Formula & Space group & System & Method & Remark & Highest Γ-point phonon frequency [1/cm] \\
\hline
NiCo3 & Pm-3m & on the lattice of MoCo3 & PET-OMat-S (machine-learned potential) & without LO-TO splitting & 216 \\